DFT results

- Zn2SnO4 [P4122], zinc-site beryllium, 4a site, CN = 6 (O), d_avg = 2.13 Å: r2SCAN with HSE06 band edges + a polaron self-interaction correction (remark: such peaks were too low in GaN) luminescence band maximum for radiative capture of an electron by the defect with charge +1 1.77 eV
- fluorine-terminated m-ZrO2(-111) with a F surface density of 18.0 nm⁻², reaction ZrI3* + F* → Zr vacancy + ZrFI3(g) at a top Zr atom (originally bonded to 6 F; already out on the surface, 6.4 Å from its lattice site), reconstructed surface, 1.33 nm² cell: rev-vdW-DF2//r2SCAN+rVV10 (remark: not checked against measurements; the surface has many rebuilt forms, and lower ones may exist; the surface is metastable, as it has a lower form) ΔE_des of the etch product 1.88 eV
- TaC [Fm-3m], carbon-site iron, Δμi ≤ 0 and vacancy E_f ≥ 0 as the only bounds on the rich limits, no limits from other compounds: PBEsol on r2SCAN geometries (remark: not checked against measurements) defect formation energy of dissolved Fe, Ta-rich chemical potentials, bulk Fe reference 3.27 eV, defect formation energy of dissolved Fe, C-rich chemical potentials, bulk Fe reference 3.70 eV
- N2H4(ads) → NH2NH(ads) + H(ads) on Rh(111) at a CO precoverage of 9.9 nm⁻², cell cross-section 1.01 nm^2: harmonic transition-state theory on optB88-vdW//rev-vdW-DF2 (remark: the same calculation in rev-vdW-DF2 missed its lab check on clean surfaces' barriers) log10 k_fwd (s⁻¹) at 200 °C -0.1, log10 k_fwd (s⁻¹) at 300 °C 2.3, log10 k_fwd (s⁻¹) at 400 °C 4.0, log10(k_rev/s⁻¹) at 300 °C, per site at unit coverages 3.5